First-principles data

Task: estimate the r2SCAN result for K substituting for Ba (K_Ba) (14-fold site) in Ba5Bi3 (No. 193) (1 out of 20).
Answer: ΔE_sub 0.5 eV